SrCd2Ge2 in I4/mmm, tetragonal, (103) slab by r²SCAN (remark: on (103), next to Ge and Sr) -> ΔE‡_diss(H2*, r²SCAN) 0.86 eV, r2SCAN H2(g) dissociative chemisorption barrier 0.763 eV, energy of dissociatively adsorbed H2 with adjacent fragments, using the r²SCAN functional 0.29 eV, r²SCAN transition state energy for dissociative chemisorption of H2 0.76 eV
rock-salt yttrium nitride in Fm-3m, cubic, (100) slab by r²SCAN (remark: on (100), next to N and Y) -> ΔE‡_diss(H2*, r²SCAN) 0.35 eV, energy of dissociatively adsorbed H2 with adjacent fragments, using the r²SCAN functional -0.04 eV, r²SCAN transition state energy for dissociative chemisorption of H2 0.28 eV
V10Ge3Si3 in Fmm2, (001) surface by r²SCAN (remark: on the first side of (001), next to V) -> ΔE‡_diss(H2*, r²SCAN) 0.05 eV, r²SCAN transition state energy for dissociative chemisorption of H2 -0.43 eV
ScTi3N4 in Cmmm, orthorhombic, (201) slab by r²SCAN (remark: on (201), next to N and Ti) -> ΔE‡_diss(H2*, r²SCAN) 0.74 eV, r2SCAN H2(g) dissociative chemisorption barrier 0.611 eV, energy of dissociatively adsorbed H2 with adjacent fragments, using the r²SCAN functional 0.43 eV, r²SCAN transition state energy for dissociative chemisorption of H2 0.61 eV
MoNiP2 in P63/mmc, hexagonal, (0001) slab by r²SCAN (remark: on (0001), next to Ni) -> ΔE‡_diss(H2*, r²SCAN) 0.31 eV, r²SCAN transition state energy for dissociative chemisorption of H2 -0.55 eV, energy of dissociatively adsorbed H2 with adjacent fragments, using the r²SCAN functional -0.67 eV
Y5CuTe4 in I4/m, (001) surface by r²SCAN (remark: on (001), next to Cu and Y) -> ΔE‡_diss(H2*, r²SCAN) 0.29 eV, r2SCAN H2(g) dissociative chemisorption barrier 0.069 eV, energy of dissociatively adsorbed H2 with adjacent fragments, using the r²SCAN functional -0.70 eV, r²SCAN transition state energy for dissociative chemisorption of H2 0.07 eV
Y2CoSn6 in Cmmm, (010) surface by r²SCAN (remark: on the Y side of (010), next to Y) -> ΔE‡_diss(H2*, r²SCAN) 0.73 eV, r2SCAN H2(g) dissociative chemisorption barrier 0.539 eV, energy of dissociatively adsorbed H2 with adjacent fragments, using the r²SCAN functional -0.51 eV, r²SCAN transition state energy for dissociative chemisorption of H2 0.54 eV
orthorhombic europium orthosilicate, (101) slab by r²SCAN (remark: on (101), next to Eu and O) -> ΔE‡_diss(H2*, r²SCAN) 0.77 eV, r2SCAN H2(g) dissociative chemisorption barrier 0.642 eV, energy of dissociatively adsorbed H2 with adjacent fragments, using the r²SCAN functional 0.42 eV, r²SCAN transition state energy for dissociative chemisorption of H2 0.64 eV
NbRhP in Pnma, (210) surface by r²SCAN (remark: on (210), next to Nb and Rh) -> ΔE‡_diss(H2*, r²SCAN) 0.18 eV, r²SCAN transition state energy for dissociative chemisorption of H2 -0.21 eV, energy of dissociatively adsorbed H2 with adjacent fragments, using the r²SCAN functional -0.75 eV
Ca4ZnIn3 in P4/mmm, tetragonal, (110) slab by r²SCAN (remark: on (110), nearest to Ca) -> ΔE‡_diss(H2*, r²SCAN) 0.10 eV, r2SCAN H2(g) dissociative chemisorption barrier 0.039 eV, r²SCAN transition state energy for dissociative chemisorption of H2 0.04 eV
LaMg5Zn2 in Immm, (103) surface by r²SCAN (remark: on (103), next to La, Mg and Zn) -> ΔE‡_diss(H2*, r²SCAN) 0.23 eV, r2SCAN H2(g) dissociative chemisorption barrier 0.101 eV, energy of dissociatively adsorbed H2 with adjacent fragments, using the r²SCAN functional -0.79 eV, r²SCAN transition state energy for dissociative chemisorption of H2 0.10 eV
YCo2Ge2 in I4/mmm, tetragonal, (001) slab by r²SCAN (remark: on the Y side of (001), next to Ge and Y) -> ΔE‡_diss(H2*, r²SCAN) 0.47 eV, r2SCAN H2(g) dissociative chemisorption barrier 0.33 eV, r²SCAN transition state energy for dissociative chemisorption of H2 0.33 eV
BaCu2GeS4 in P3121, trigonal, (10-14) slab by r²SCAN (remark: on (10−14), next to Cu and S) -> ΔE‡_diss(H2*, r²SCAN) 0.73 eV, r2SCAN H2(g) dissociative chemisorption barrier 0.635 eV, r²SCAN transition state energy for dissociative chemisorption of H2 0.63 eV
zirconium monogermanide (ZrGe) in Pnma, orthorhombic, (210) slab by r²SCAN (remark: on (210), next to Zr) -> ΔE‡_diss(H2*, r²SCAN) 0.67 eV, r2SCAN H2(g) dissociative chemisorption barrier 0.33 eV, energy of dissociatively adsorbed H2 with adjacent fragments, using the r²SCAN functional 0.20 eV, r²SCAN transition state energy for dissociative chemisorption of H2 0.33 eV
Ta3GaN in Cmcm, (130) surface by r²SCAN (remark: on (130), next to Ta) -> ΔE‡_diss(H2*, r²SCAN) 0.09 eV, r²SCAN transition state energy for dissociative chemisorption of H2 -0.34 eV
Y2CSe in R-3m, rhombohedral, (10-14) slab by r²SCAN (remark: on (10−14), next to Y) -> ΔE‡_diss(H2*, r²SCAN) 0.29 eV, r2SCAN H2(g) dissociative chemisorption barrier 0.157 eV, r²SCAN transition state energy for dissociative chemisorption of H2 0.16 eV
DyCu2Ge2 in I4/mmm, tetragonal, (103) slab by r²SCAN (remark: on (103), next to Dy and Ge) -> ΔE‡_diss(H2*, r²SCAN) 0.73 eV, r2SCAN H2(g) dissociative chemisorption barrier 0.546 eV, energy of dissociatively adsorbed H2 with adjacent fragments, using the r²SCAN functional -0.22 eV, r²SCAN transition state energy for dissociative chemisorption of H2 0.55 eV
Sc5ZrN6 in C2/m, (131) surface by r²SCAN (remark: on (131), next to N and Zr) -> ΔE‡_diss(H2*, r²SCAN) 0.58 eV, r2SCAN H2(g) dissociative chemisorption barrier 0.482 eV, energy of dissociatively adsorbed H2 with adjacent fragments, using the r²SCAN functional 0.18 eV, r²SCAN transition state energy for dissociative chemisorption of H2 0.48 eV
Zn3BeS4 in R3m, rhombohedral, (11-20) slab by r²SCAN (remark: on (11−20), next to S and Zn) -> ΔE‡_diss(H2*, r²SCAN) 1.06 eV, r2SCAN H2(g) dissociative chemisorption barrier 0.987 eV, energy of dissociatively adsorbed H2 with adjacent fragments, using the r²SCAN functional 0.79 eV, r²SCAN transition state energy for dissociative chemisorption of H2 0.99 eV
ordered NiIn0.2Al0.8 in P4/mmm, tetragonal, (110) slab by r²SCAN (remark: on (110), next to Ni) -> ΔE‡_diss(H2*, r²SCAN) 0.14 eV, energy of dissociatively adsorbed H2 with adjacent fragments, using the r²SCAN functional -0.16 eV
Cu2ZnSiTeS3 in Cm, monoclinic, (010) slab by r²SCAN (remark: on (010), next to S and Zn) -> ΔE‡_diss(H2*, r²SCAN) 0.88 eV, r2SCAN H2(g) dissociative chemisorption barrier 0.784 eV, r²SCAN transition state energy for dissociative chemisorption of H2 0.78 eV
ScTiN2 in R-3m, rhombohedral, (10-14) slab by r²SCAN (remark: on (10−14), next to N and Sc) -> ΔE‡_diss(H2*, r²SCAN) 0.72 eV, r2SCAN H2(g) dissociative chemisorption barrier 0.605 eV, energy of dissociatively adsorbed H2 with adjacent fragments, using the r²SCAN functional 0.55 eV, r²SCAN transition state energy for dissociative chemisorption of H2 0.60 eV
BaPdGe in P213, cubic, (110) slab by r²SCAN (remark: on (110), next to Pd) -> ΔE‡_diss(H2*, r²SCAN) 0.00 eV
SrCu4As2 in R-3m, (10-17) surface by r²SCAN (remark: on (10−17), next to Cu) -> ΔE‡_diss(H2*, r²SCAN) 0.41 eV, r2SCAN H2(g) dissociative chemisorption barrier 0.309 eV, energy of dissociatively adsorbed H2 with adjacent fragments, using the r²SCAN functional -0.46 eV, r²SCAN transition state energy for dissociative chemisorption of H2 0.31 eV
ZrOsGe in P-62m, (11-21) surface by r²SCAN (remark: on the OsGe side of (11−21), next to Zr) -> ΔE‡_diss(H2*, r²SCAN) 0.15 eV, r²SCAN transition state energy for dissociative chemisorption of H2 -0.10 eV
PrRh2Zn4 in P42/mnm, (110) surface by r²SCAN (remark: on (110), next to Rh) -> ΔE‡_diss(H2*, r²SCAN) 0.03 eV, energy of dissociatively adsorbed H2 with adjacent fragments, using the r²SCAN functional -0.61 eV, r²SCAN transition state energy for dissociative chemisorption of H2 -0.36 eV
BiNi2O4 in Fd-3m, cubic, (311) slab by r²SCAN (remark: on (311), next to Ni and O) -> ΔE‡_diss(H2*, r²SCAN) 0.58 eV, r2SCAN H2(g) dissociative chemisorption barrier 0.432 eV, r²SCAN transition state energy for dissociative chemisorption of H2 0.43 eV
ScHf5 in P-62m, (10-10) surface by r²SCAN (remark: on the ScHf side of (10−10), next to Hf) -> ΔE‡_diss(H2*, r²SCAN) 0.10 eV, r²SCAN transition state energy for dissociative chemisorption of H2 -0.19 eV
Cu2ZnGeTe3S in Cm, monoclinic, (010) slab by r²SCAN (remark: on (010), next to Cu) -> ΔE‡_diss(H2*, r²SCAN) 0.80 eV, r2SCAN H2(g) dissociative chemisorption barrier 0.724 eV, r²SCAN transition state energy for dissociative chemisorption of H2 0.72 eV
Zr5Pb3Te in P63/mcm, hexagonal, (10-10) slab by r²SCAN (remark: on the Zr side of (10−10), next to Zr) -> ΔE‡_diss(H2*, r²SCAN) 0.06 eV, r²SCAN transition state energy for dissociative chemisorption of H2 -0.49 eV, energy of dissociatively adsorbed H2 with adjacent fragments, using the r²SCAN functional -2.82 eV
TlHo3Te2 in Immm, orthorhombic, (103) slab by r²SCAN (remark: on (103), next to Ho and Tl) -> ΔE‡_diss(H2*, r²SCAN) 0.61 eV, r2SCAN H2(g) dissociative chemisorption barrier 0.339 eV, energy of dissociatively adsorbed H2 with adjacent fragments, using the r²SCAN functional 0.00 eV, r²SCAN transition state energy for dissociative chemisorption of H2 0.34 eV
ordered Mg0.5Cd0.25Zn0.25S in I-42m, tetragonal, (102) slab by r²SCAN (remark: on (102), next to Cd and S) -> ΔE‡_diss(H2*, r²SCAN) 1.18 eV, r2SCAN H2(g) dissociative chemisorption barrier 1.034 eV, energy of dissociatively adsorbed H2 with adjacent fragments, using the r²SCAN functional 0.79 eV, r²SCAN transition state energy for dissociative chemisorption of H2 1.03 eV